| Crystal | Space group | Case | Functional | Remark | E_f [eV atom⁻¹] |
|---|---|---|---|---|---|
| Zn2Cd2SSeTe2 | C2, no. 5 | periodic 1/1 multilayer | r2SCAN | - | -0.67 |
| Ta8CuAuGa2 | P4212 | 2 + 2 superlattice | PBEsol | - | -0.11 |
| ordered InBr0.5Cl0.5 | Pmmm, no. 47 | periodic 3/3 multilayer | PBEsol | - | -0.71 |
| Rh6FeIr | P-6m2 | 1 + 1 superlattice | PBEsol | - | -0.02 |
| ordered RhAl0.5In0.5 | R-3m, no. 166 | periodic 2/2 multilayer | r2SCAN | - | -0.77 |
| YFeC2 | Cc, no. 9 | - | SevenNet-0 (machine-learned potential) | - | -0.36 |
| TaCo | Pm-3m, no. 221 | - | MS-PBEl | not the ground state | -0.28 |
| Pd2NiPtSi2 | P-4m2, no. 115 | periodic 1/1 multilayer | MACE-MPA-0 (machine-learned potential) | - | -0.65 |
| TaNbB4 | P6/mmm | 1 + 1 superlattice | BEEF-vdW | - | -0.70 |
| TiCo3 | I4/mmm, no. 139 | - | LDA | doubtful: it includes the strain energy of another functional's geometry | -0.32 |
| L10 VPt | - | - | PBEsol | - | -0.56 |
| CrRh3Zn2 | P4/mmm, no. 123 | - | r2SCAN | doubtful: it includes the strain energy of another functional's geometry | -0.33 |
| Ta2NbW3 | R-3m, no. 166 | - | PET-OMAD-S (machine-learned potential) | - | 0.06 |
| Ba2Sr2SeSTe2 | Pm, no. 6 | periodic 2/2 multilayer | r2SCAN | - | -2.20 |
| AlYAg2 | Fm-3m, no. 225 | - | PET-OMat-S (machine-learned potential) | - | -0.34 |
| Sc3GeS2 | Immm, no. 71 | - | PBEsol | - | -1.66 |